Within r2SCAN-D4//ωB97X-D3(BJ), the gas-phase ion-pair formation e⁻ + MoO2(NEtMe) → MoO2⁻ + NEtMe⁺ (rearranged) + e⁻ (remark: not checked against measurements) is found to have a thermochemical threshold at 0 K of 7.18 eV.

Within r2SCAN+rVV10, Cl_S in triclinic ordered GeSe0.75S0.25 (space group P-1, no. 2) (ordered alloy) is found to have a shortest Cl–Ge separation, defect charge +1 of 2.52 angstrom and an off-center displacement of Cl (charge state +1) of 0.15 angstrom.

Within RPBE, N at the Σ11 (113)[1-10] symmetric tilt grain boundary of fcc Rh (1 solute atom per 0.84 nm²) (remark: the same calculation in r2SCAN missed its lab check) is found to have a ΔE_seg for the lowest-energy segregation site, bulk Rh interstitial reference (negative = attractive) of -0.42 eV.

Within r2SCAN+rVV10 + harmonic transition-state theory on rescaled r2SCAN geometries and vibrations, C_i diffusion in cubic trinickel silicide (Ni3Si) (space group Pm-3m, no. 221) (in 1 bar CH4 + 1 bar H2, dilute limit assumed, compound phases excluded) (remark: not checked against measurements) is found to have a log10 permeability in atoms/(m·s) at 100 °C of -33.4, a log10 permeability in atoms/(m·s) at 400 °C of -5.9 and a log10 permeability in atoms/(m·s) at 800 °C of 7.2.

fluorinated m-HfO2(-111) (18.3 F/nm²) with adsorbed W(CO)6 (non-dissociative adsorption, θ = 0.76 nm⁻²) was studied in r2SCAN+rVV10 (remark: the surface is metastable, as it has a lower form; a bond of the surface opens), where its net Bader charge of the adsorbate equals 0.06 e and its adsorbate-induced shift of the vacuum level equals -0.55 eV.

Within rev-vdW-DF2//r2SCAN+rVV10, the etch step (*Ge)(*Si)(*SiH)SiH + F2(g) → (*Ge)(*Si)SiHF + *SiHF (F2 breaking the Si-Si dimer bond; Ge in place of one of the site's Si neighbours) on dimer-reconstructed Si(100)-(2×1) surface with each dimer atom capped by one H (surface area of 1.18 nm² per cell) (remark: not checked against measurements) is found to have a ΔE_rxn (separated reactants → product) of -7.51 eV and a ΔE (separated reactants → product, best site) of -7.58 eV.

Within DFT-r2SCAN, an O atom (bonded to 1 Ga and 3 Zn; 2.96 Å from the defect) at an O vacancy (charge +2; the missing O was bonded to 1 Ga and 2 Zn; nearest metals Ga at 1.9 Å, Zn at 2.9 Å, Ga at 2.9 Å, Zn at 3.0 Å and Zn at 3.1 Å) in gallium zinc oxide (amorphous, 2 Ga per 1 Zn) (remark: not checked against measurements; a learned potential made the glass; without the cell's charged background, about 0.2 eV higher per unit of positive charge; with the core hole its sign may differ) is found to have a ΔEB(O 1s, initial state) with respect to the pristine-film O average of 0.08 eV and an O 1s binding energy shift without final-state effects, relative to the same atom in the absence of the defect of 0.36 eV.

The etch step (*O)3SiCl + HF(g) + NH3(g) → (*O)3SiF + HCl(g) + NH3(g) (HF replacing Cl, with NH3 as the proton's relay) on (101) surface of α-cristobalite SiO2 with 4.9 chlorine atoms per square nanometer (simulation cell of 1.63 nm²) was studied in RPBE//r2SCAN+rVV10 (remark: r2SCAN+rVV10 missed its lab check on barriers), where its activation energy from the adsorbed state equals 0.39 eV, its transition state energy ETS referenced to the free reactants equals 0.14 eV and its overall energy barrier (largest increase from any state to a subsequent one, including desorption) equals 0.39 eV.

An O atom (bonded to 1 In, 1 Ga and 2 Zn; 3.32 Å from the defect) at interstitial H (charge +1; as a hydroxyl; nearest metals Zn at 2.2 Å, Zn at 2.4 Å, Ga at 2.4 Å, Zn at 2.5 Å and Zn at 2.5 Å) in amorphous mixed oxide of indium, gallium and zinc in the atomic proportions 1:3:2 was studied in DFT-r2SCAN (remark: not checked against measurements; a learned potential made the glass; without the cell's charged background, about 0.2 eV higher per unit of positive charge; with the core hole its sign may differ), where its ΔEB(O 1s, initial state) with respect to the pristine-film O average equals 0.42 eV and its O 1s binding energy shift without final-state effects, relative to the same atom in the absence of the defect equals 0.17 eV.

A Zn atom (bonded to 4 O at 1.93 to 2.02 Å) in amorphous In-Zn oxide (In:Zn = 1:3) (defect-free, quenched sample 3) was studied in r2SCAN with semicore states (remark: such values missed their lab check; a learned potential made the glass; the sign means little, as η is near 1), where its ⁶⁷Zn NQCC (C_Q) equals 14.3 MHz.

Within r2SCAN+rVV10, monolayer NbOBr2 in the NbOI2 structure (biaxial strain of -2%, optimized from a polar starting geometry) (remark: not checked against measurements; it has no polar well) is found to have a Nb-O distance (Nb with 6 neighbors) of 1.90 Å, a smallest Nb-Br separation for Nb atoms having 6 neighbors of 2.58 angstrom and a longest Nb-Br distance for 6-coordinate Nb of 2.67 angstrom.

A Pt atom (bonded to 4 O) of gaseous bis(acetylacetonato)platinum (Pt(acac)2) (free molecule) was studied in r2SCAN ΔSCF on r2SCAN+rVV10 geometries (remark: its lab check passed, but lacked some of these elements; its calibration, in a metal, may not carry over; less sure for a transition metal in a compound), where its Pt 4f7/2 ionization potential (IP, relative to vacuum, aligned to one experimental line) equals 78.32 eV.

Within transition-state theory on optB88-vdW//r2SCAN+rVV10 (no better than guessing on published processes), the initial uptake of HfCl4 with no inhibitor on adsorbate-free Cu(111) against model SiOCH (methylated a-SiO2, 2.8 Si-bound CH3 and 1.4 OH per square nanometre) (precursor pressure of 10 Pa) (remark: r2SCAN+rVV10 missed its lab check on sticking probabilities; first steps on ideal surfaces, not a film's selectivity; one patch of a glass that a learned potential made; the limits are for a further step that takes 1 s or no time; the slab may have a lower form; this approach missed its lab check on selectivity) is found to have a minimum log10 ratio of the uptake rate on Cu(111) to that on SiOCH at 150 °C of -8.0, a minimum log10 ratio of the uptake rate on Cu(111) to that on SiOCH at 250 °C of -9.0, a minimum log10 ratio of the uptake rate on Cu(111) to that on SiOCH at 350 °C of -9.5, an upper estimate of log10 of the uptake rate on Cu(111) relative to SiOCH at 150 °C of 0.1, an upper estimate of log10 of the uptake rate on Cu(111) relative to SiOCH at 250 °C of 0.5 and an upper estimate of log10 of the uptake rate on Cu(111) relative to SiOCH at 350 °C of 1.0.

Cr_Hf in triclinic ordered Hf0.5Zr0.5O2 (space group P-1, no. 2) (ordered alloy) was studied in DFT-HSE06 (remark: this method missed its lab check on levels), where its no-phonon line energy for electron trapping by the defect in charge state 0 equals 3.93 eV, its Franck–Condon relaxation energy on electron trapping by the 0 charge state equals 1.25 eV, its average phonon energy for electron capture in charge state 0 equals 78 meV, its Huang–Rhys factor (lower bound) for electron capture in the 0 charge state equals 15.9, its classical barrier height Eb for radiationless electron capture at defect charge 0 equals 1.43 eV and its PL band maximum ħω_max for radiative capture of a CBM electron in charge state 0 equals 2.68 eV.

a free pair of neutral beryllium and manganese atoms (most stable electronic state found within the spin-unrestricted approach) was studied in scalar-relativistic LDA (remark: unlike r2SCAN's), where its N↑ − N↓ at 1.8 Å separation equals 3.

an isolated pair of neutral Na and Hf atoms (lowest electronic state found) was studied in scalar-relativistic r2SCAN, where its energy gap between the two lowest electronic configurations found at 0.3 Å equals 0.24 eV, its energy gap between the two lowest electronic configurations found at 0.35 Å equals 0.44 eV, its energy gap between the two lowest electronic configurations found at 0.4 Å equals 0.34 eV, its energy gap between the two lowest electronic configurations found at 0.45 Å equals 0.28 eV, its energy gap between the two lowest electronic configurations found at 0.5 Å equals 0.27 eV and its energy gap between the two lowest electronic configurations found at 0.6 Å equals 0.48 eV.

Within r2SCAN on r2SCAN+rVV10 geometries, reacted HCHO (split into CHO (on Ir and O) and H (on Ir)) on Ir(111)-(2×2) with 0.25 ML of O in fcc sites (areal coverage of 0.98 per square nanometer) (remark: other products may be lower) is found to have a Φ (with adsorbate) of 5.30 eV.

Within LAK ΔSCF on r2SCAN geometries, a Ga atom (neighbours O at 1.84, 1.84, 1.86 and 1.90 Å; nearest metal Zn at 3.08 Å; 3.13 Å from the defect) at an O vacancy (charge +2; the missing O was bonded to 1 Ga and 2 Zn; nearest metals Ga at 2.0 Å, Zn at 2.1 Å, Zn at 2.7 Å, Ga at 3.1 Å and Ga at 3.1 Å) in amorphous InGaZnO4 (cooled at 3 K/ps) (remark: not checked against measurements; a learned potential made the glass; the structure isn't a minimum in HSE06; includes a lasting rearrangement of the glass; without the cell's charged background, about 0.2 eV higher per unit of positive charge) is found to have a Ga 2p binding energy relative to the average for gallium in the defect-free film of -0.44 eV.

Within HSE06 on r2SCAN geometries, an O atom (bonded to 1 In and 2 Ga; 3.38 Å from the defect) at an O vacancy (charge +2; the missing O was bonded to 1 Ga and 3 Zn; nearest metals Zn at 2.1 Å, Zn at 2.4 Å, Ga at 2.5 Å, Ga at 2.9 Å and Zn at 3.2 Å) in amorphous In-Ga-Zn oxide (In:Ga:Zn = 1:3:6) (remark: such values missed their lab check; a learned potential made the glass; the structure isn't a minimum in HSE06; includes a lasting rearrangement of the glass) is found to have a ¹⁷O C_Q of 5.01 MHz.

A Ga atom (bonded to 6 O; 3.63 Å from the defect) at an O vacancy holding one H (charge +1; as H on metal; the missing O was bonded to 1 In and 3 Ga; nearest metals Ga at 2.0 Å, In at 2.3 Å, Ga at 2.4 Å, Ga at 2.9 Å and In at 3.6 Å) in amorphous In-Ga oxide (In:Ga = 1:5) was studied in HSE06 on r2SCAN geometries (remark: such values missed their lab check; a learned potential made the glass), where its ⁷¹Ga quadrupole coupling C_Q (eQV_zz/h) equals 13.0 MHz.

Within r2SCAN+rVV10, one Mn atom on free-standing monolayer h-BN with a single N vacancy (at the transition state for passing through) (remark: the top is a crossing of two electronic states) is found to have a h above the central plane of the sheet of -1.00 angstrom, a Bader charge of Mn of 0.69 e, a Hirshfeld spin moment of Mn of 3.44 μB, a total magnetization of 4 μB, a distance of closest approach between Mn and B atoms of 1.79 angstrom and a distance of closest approach between Mn and N atoms of 1.98 angstrom.

the gas-phase dissociative electron attachment e⁻ + AsH2(OtBu) → AsH(OtBu) + H⁻ was studied in r2SCAN-D4//ωB97X-D3(BJ) (remark: not checked against measurements), where its thermochemical threshold at 0 K equals 2.11 eV.

the gas-phase dissociation Mg(allyl)2 → Mg(allyl) + allyl was studied in ωB97M-V//ωB97X-D3(BJ) (remark: not checked against measurements), where its 0 K bond dissociation energy equals 2.29 eV.

Fe on Al's site in wurtzite AlN (space group P63mc) (charge +1, 4 unpaired electrons, no free-carrier scattering, 1e20 defects/cm³, 300 K, relaxation-time approximation) was studied in r2SCAN + T-matrix and Boltzmann transport (remark: this method missed its lab check on dopants that give free carriers; the defect's scattering is probably a little low; leaves out scattering by the defect's spin or reorientation; sensitive to a small gap between the defect's levels), where its phonon frequency at 50% cumulative lattice thermal conductivity equals 3.3 THz and its cutoff phonon mean free path for 50% accumulation of κ_lat equals 420 nm.